Computed values

r²SCAN+SOC gives hole carriers in ordered Mg0.125Cd0.875Te [F-43m, cubic] an absolute Seebeck coefficient S(T = 600 K) at doping level N = 1e+18 cm⁻³ of 574 μV K⁻¹, an absolute Seebeck coefficient S(T = 600 K) at doping level N = 1e+19 cm⁻³ of 377 μV K⁻¹, an absolute Seebeck coefficient S(T = 600 K) at doping level N = 1e+20 cm⁻³ of 191 μV K⁻¹ and an absolute Seebeck coefficient S(T = 600 K) at doping level N = 1e+21 cm⁻³ of 59 μV K⁻¹.
HSE06+SOC gives conduction-band electrons in ordered BaSe1.5S0.5 [P1, triclinic] an absolute Seebeck coefficient S(T = 600 K) at doping level N = 1e+18 cm⁻³ of -657 μV K⁻¹, an absolute Seebeck coefficient S(T = 600 K) at doping level N = 1e+19 cm⁻³ of -458 μV K⁻¹, an absolute Seebeck coefficient S(T = 600 K) at doping level N = 1e+20 cm⁻³ of -260 μV K⁻¹ and an absolute Seebeck coefficient S(T = 600 K) at doping level N = 1e+21 cm⁻³ of -64 μV K⁻¹.
HSE06+SOC predicts that hole carriers in ordered Mg0.5Cd0.5GeAs2 [I-4, tetragonal] has an absolute Seebeck coefficient S(T = 600 K) at doping level N = 1e+18 cm⁻³ of 541 μV K⁻¹, an absolute Seebeck coefficient S(T = 600 K) at doping level N = 1e+19 cm⁻³ of 350 μV K⁻¹, an absolute Seebeck coefficient S(T = 600 K) at doping level N = 1e+20 cm⁻³ of 190 μV K⁻¹ and an absolute Seebeck coefficient S(T = 600 K) at doping level N = 1e+21 cm⁻³ of 79 μV K⁻¹.
HSE06+SOC predicts that holes in NaAlO2 [Pna21] has an absolute Seebeck coefficient S(T = 600 K) at doping level N = 1e+18 cm⁻³ of 830 μV K⁻¹, an absolute Seebeck coefficient S(T = 600 K) at doping level N = 1e+19 cm⁻³ of 631 μV K⁻¹, an absolute Seebeck coefficient S(T = 600 K) at doping level N = 1e+20 cm⁻³ of 433 μV K⁻¹ and an absolute Seebeck coefficient S(T = 600 K) at doping level N = 1e+21 cm⁻³ of 235 μV K⁻¹.
HSE06+SOC predicts that holes in Ba2Ca2BiSbO [I4mm] has an absolute Seebeck coefficient S(T = 600 K) at doping level N = 1e+18 cm⁻³ of 365 μV K⁻¹, an absolute Seebeck coefficient S(T = 600 K) at doping level N = 1e+19 cm⁻³ of 256 μV K⁻¹ and an absolute Seebeck coefficient S(T = 600 K) at doping level N = 1e+20 cm⁻³ of 89 μV K⁻¹.
HSE06+SOC gives hole carriers in Ba2Ca2BiSbS [I4mm, tetragonal] an absolute Seebeck coefficient S(T = 600 K) at doping level N = 1e+18 cm⁻³ of 476 μV K⁻¹, an absolute Seebeck coefficient S(T = 600 K) at doping level N = 1e+19 cm⁻³ of 295 μV K⁻¹, an absolute Seebeck coefficient S(T = 600 K) at doping level N = 1e+20 cm⁻³ of 124 μV K⁻¹ and an absolute Seebeck coefficient S(T = 600 K) at doping level N = 1e+21 cm⁻³ of 31 μV K⁻¹.
HSE06+SOC gives conduction-band electrons in Sr2Zn2Sb2O [P63/mmc, hexagonal] an absolute Seebeck coefficient S(T = 600 K) at doping level N = 1e+18 cm⁻³ of -567 μV K⁻¹, an absolute Seebeck coefficient S(T = 600 K) at doping level N = 1e+19 cm⁻³ of -370 μV K⁻¹, an absolute Seebeck coefficient S(T = 600 K) at doping level N = 1e+20 cm⁻³ of -182 μV K⁻¹ and an absolute Seebeck coefficient S(T = 600 K) at doping level N = 1e+21 cm⁻³ of -50 μV K⁻¹.
HSE06+SOC gives hole carriers in Hg2ZnS3 [Cmc21, orthorhombic] an absolute Seebeck coefficient S(T = 600 K) at doping level N = 1e+18 cm⁻³ of 636 μV K⁻¹, an absolute Seebeck coefficient S(T = 600 K) at doping level N = 1e+19 cm⁻³ of 439 μV K⁻¹, an absolute Seebeck coefficient S(T = 600 K) at doping level N = 1e+20 cm⁻³ of 249 μV K⁻¹ and an absolute Seebeck coefficient S(T = 600 K) at doping level N = 1e+21 cm⁻³ of 102 μV K⁻¹.
HSE06+SOC gives conduction-band electrons in ScAlSe3 [Ama2, orthorhombic] an absolute Seebeck coefficient S(T = 600 K) at doping level N = 1e+18 cm⁻³ of -643 μV K⁻¹, an absolute Seebeck coefficient S(T = 600 K) at doping level N = 1e+19 cm⁻³ of -445 μV K⁻¹, an absolute Seebeck coefficient S(T = 600 K) at doping level N = 1e+20 cm⁻³ of -253 μV K⁻¹ and an absolute Seebeck coefficient S(T = 600 K) at doping level N = 1e+21 cm⁻³ of -111 μV K⁻¹.
r²SCAN+SOC predicts that holes in Ba5As2O2 [Ima2] has an absolute Seebeck coefficient S(T = 600 K) at doping level N = 1e+18 cm⁻³ of 680 μV K⁻¹, an absolute Seebeck coefficient S(T = 600 K) at doping level N = 1e+19 cm⁻³ of 481 μV K⁻¹, an absolute Seebeck coefficient S(T = 600 K) at doping level N = 1e+20 cm⁻³ of 284 μV K⁻¹ and an absolute Seebeck coefficient S(T = 600 K) at doping level N = 1e+21 cm⁻³ of 95 μV K⁻¹.
r²SCAN+SOC predicts that conduction-band electrons in LaMgB3O7 [Cmme, orthorhombic] has an absolute Seebeck coefficient S(T = 600 K) at doping level N = 1e+18 cm⁻³ of -767 μV K⁻¹, an absolute Seebeck coefficient S(T = 600 K) at doping level N = 1e+19 cm⁻³ of -569 μV K⁻¹, an absolute Seebeck coefficient S(T = 600 K) at doping level N = 1e+20 cm⁻³ of -370 μV K⁻¹ and an absolute Seebeck coefficient S(T = 600 K) at doping level N = 1e+21 cm⁻³ of -169 μV K⁻¹.
r²SCAN+SOC gives conduction-band electrons in 6H-perovskite Ba3CaSb2O9 an absolute Seebeck coefficient S(T = 600 K) at doping level N = 1e+18 cm⁻³ of -485 μV K⁻¹, an absolute Seebeck coefficient S(T = 600 K) at doping level N = 1e+19 cm⁻³ of -290 μV K⁻¹ and an absolute Seebeck coefficient S(T = 600 K) at doping level N = 1e+20 cm⁻³ of -119 μV K⁻¹.
HSE06+SOC predicts that conduction-band electrons in γ-Zr(H2PO4)(PO4)·2H2O (remark: The electrons are so heavy that they may hop rather than move in bands, which the calculation assumes) has an absolute Seebeck coefficient S(T = 600 K) at doping level N = 1e+18 cm⁻³ of -777 μV K⁻¹, an absolute Seebeck coefficient S(T = 600 K) at doping level N = 1e+19 cm⁻³ of -579 μV K⁻¹, an absolute Seebeck coefficient S(T = 600 K) at doping level N = 1e+20 cm⁻³ of -381 μV K⁻¹ and an absolute Seebeck coefficient S(T = 600 K) at doping level N = 1e+21 cm⁻³ of -188 μV K⁻¹.
HSE06+SOC gives hole carriers in Rb2SeCl6 [Fm-3m, cubic] an absolute Seebeck coefficient S(T = 600 K) at doping level N = 1e+18 cm⁻³ of 760 μV K⁻¹, an absolute Seebeck coefficient S(T = 600 K) at doping level N = 1e+19 cm⁻³ of 561 μV K⁻¹, an absolute Seebeck coefficient S(T = 600 K) at doping level N = 1e+20 cm⁻³ of 362 μV K⁻¹ and an absolute Seebeck coefficient S(T = 600 K) at doping level N = 1e+21 cm⁻³ of 158 μV K⁻¹.
r²SCAN+SOC gives hole carriers in GaGeS [R-3m, rhombohedral] (remark: The undoped crystal's own electrons and holes change the coefficient by 10 μV/K or more up to 10¹⁸ per cm³ at 600 K and up to 10¹⁹ at 900 K, and the second set's often at heavier doping and lower temperature too. Those values, of which some even have their sign reversed, hang on the gap, and on giving electrons and holes the same relaxation time. r2SCAN usually makes a gap too narrow. HSE06 gives these bands a gap of 0.67 eV) an absolute Seebeck coefficient S(T = 600 K) at doping level N = 1e+18 cm⁻³ of 201 μV K⁻¹, an absolute Seebeck coefficient S(T = 600 K) at doping level N = 1e+19 cm⁻³ of 286 μV K⁻¹ and an absolute Seebeck coefficient S(T = 600 K) at doping level N = 1e+20 cm⁻³ of 131 μV K⁻¹.
HSE06+SOC gives hole carriers in dehydroxylated pyrophyllite (Al2Si4O11) (remark: The holes are so heavy that they may hop rather than move in bands, which the calculation assumes) an absolute Seebeck coefficient S(T = 600 K) at doping level N = 1e+18 cm⁻³ of 740 μV K⁻¹, an absolute Seebeck coefficient S(T = 600 K) at doping level N = 1e+19 cm⁻³ of 542 μV K⁻¹, an absolute Seebeck coefficient S(T = 600 K) at doping level N = 1e+20 cm⁻³ of 343 μV K⁻¹ and an absolute Seebeck coefficient S(T = 600 K) at doping level N = 1e+21 cm⁻³ of 141 μV K⁻¹.
r²SCAN+SOC predicts that hole carriers in Nb2PdSe2S4 [C2/m, monoclinic] (remark: The undoped crystal's own electrons and holes change the coefficient by 10 μV/K or more up to 10²¹ per cm³ at 300 K, up to 10²¹ at 600 K and up to 10²¹ at 900 K, and the second set's often at heavier doping and lower temperature too. Those values, of which some even have their sign reversed, hang on the overlap, and on giving electrons and holes the same relaxation time. r2SCAN can close a real gap) has an absolute Seebeck coefficient S(T = 600 K) at doping level N = 1e+18 cm⁻³ of -13 μV K⁻¹, an absolute Seebeck coefficient S(T = 600 K) at doping level N = 1e+19 cm⁻³ of -14 μV K⁻¹, an absolute Seebeck coefficient S(T = 600 K) at doping level N = 1e+20 cm⁻³ of -15 μV K⁻¹ and an absolute Seebeck coefficient S(T = 600 K) at doping level N = 1e+21 cm⁻³ of -19 μV K⁻¹.
r²SCAN+SOC gives holes in Cu2CdGeTeS3 [Cm] (remark: The undoped crystal's own electrons and holes change the coefficient by 10 μV/K or more up to 10¹⁸ per cm³ at 600 K and up to 10¹⁹ at 900 K, and the second set's often at heavier doping and lower temperature too. Those values, of which some even have their sign reversed, hang on the gap, and on giving electrons and holes the same relaxation time. r2SCAN usually makes a gap too narrow. HSE06 gives these bands a gap of 1.17 eV) an absolute Seebeck coefficient S(T = 600 K) at doping level N = 1e+18 cm⁻³ of 438 μV K⁻¹, an absolute Seebeck coefficient S(T = 600 K) at doping level N = 1e+19 cm⁻³ of 480 μV K⁻¹, an absolute Seebeck coefficient S(T = 600 K) at doping level N = 1e+20 cm⁻³ of 294 μV K⁻¹ and an absolute Seebeck coefficient S(T = 600 K) at doping level N = 1e+21 cm⁻³ of 133 μV K⁻¹.
HSE06+SOC predicts that hole carriers in ScOCl [Pmmn, orthorhombic] has an absolute Seebeck coefficient S(T = 600 K) at doping level N = 1e+18 cm⁻³ of 799 μV K⁻¹, an absolute Seebeck coefficient S(T = 600 K) at doping level N = 1e+19 cm⁻³ of 601 μV K⁻¹, an absolute Seebeck coefficient S(T = 600 K) at doping level N = 1e+20 cm⁻³ of 404 μV K⁻¹ and an absolute Seebeck coefficient S(T = 600 K) at doping level N = 1e+21 cm⁻³ of 215 μV K⁻¹.
r²SCAN+SOC predicts that hole carriers in K2SrCr2O8 [R-3m, rhombohedral] has an absolute Seebeck coefficient S(T = 600 K) at doping level N = 1e+18 cm⁻³ of 765 μV K⁻¹, an absolute Seebeck coefficient S(T = 600 K) at doping level N = 1e+19 cm⁻³ of 567 μV K⁻¹, an absolute Seebeck coefficient S(T = 600 K) at doping level N = 1e+20 cm⁻³ of 370 μV K⁻¹ and an absolute Seebeck coefficient S(T = 600 K) at doping level N = 1e+21 cm⁻³ of 184 μV K⁻¹.
r²SCAN+SOC predicts that conduction-band electrons in InSbTe3 [R3m, rhombohedral] (remark: The undoped crystal's own electrons and holes change the coefficient by 10 μV/K or more up to 10¹⁹ per cm³ at 300 K, up to 10²⁰ at 600 K and up to 10²⁰ at 900 K, and the second set's often at heavier doping and lower temperature too. Those values hang on the overlap, and on giving electrons and holes the same relaxation time. r2SCAN can close a real gap. HSE06 gives these bands a gap of 0.12 eV) has an absolute Seebeck coefficient S(T = 600 K) at doping level N = 1e+18 cm⁻³ of -86 μV K⁻¹, an absolute Seebeck coefficient S(T = 600 K) at doping level N = 1e+19 cm⁻³ of -105 μV K⁻¹, an absolute Seebeck coefficient S(T = 600 K) at doping level N = 1e+20 cm⁻³ of -170 μV K⁻¹ and an absolute Seebeck coefficient S(T = 600 K) at doping level N = 1e+21 cm⁻³ of -79 μV K⁻¹.
HSE06+SOC gives conduction-band electrons in BaCu2Se2 [I4/mmm, tetragonal] an absolute Seebeck coefficient S(T = 600 K) at doping level N = 1e+18 cm⁻³ of -536 μV K⁻¹, an absolute Seebeck coefficient S(T = 600 K) at doping level N = 1e+19 cm⁻³ of -340 μV K⁻¹, an absolute Seebeck coefficient S(T = 600 K) at doping level N = 1e+20 cm⁻³ of -156 μV K⁻¹ and an absolute Seebeck coefficient S(T = 600 K) at doping level N = 1e+21 cm⁻³ of -46 μV K⁻¹.
r²SCAN+SOC predicts that hole carriers in BaTi6O13 [P-1, triclinic] has an absolute Seebeck coefficient S(T = 600 K) at doping level N = 1e+18 cm⁻³ of 760 μV K⁻¹, an absolute Seebeck coefficient S(T = 600 K) at doping level N = 1e+19 cm⁻³ of 561 μV K⁻¹, an absolute Seebeck coefficient S(T = 600 K) at doping level N = 1e+20 cm⁻³ of 364 μV K⁻¹ and an absolute Seebeck coefficient S(T = 600 K) at doping level N = 1e+21 cm⁻³ of 180 μV K⁻¹.
HSE predicts that conduction-band electrons in Ba2NdBiO6 [C2/m, monoclinic] has an absolute Seebeck coefficient S(T = 600 K) at doping level N = 1e+18 cm⁻³ of -502 μV K⁻¹, an absolute Seebeck coefficient S(T = 600 K) at doping level N = 1e+19 cm⁻³ of -309 μV K⁻¹, an absolute Seebeck coefficient S(T = 600 K) at doping level N = 1e+20 cm⁻³ of -158 μV K⁻¹ and an absolute Seebeck coefficient S(T = 600 K) at doping level N = 1e+21 cm⁻³ of -65 μV K⁻¹.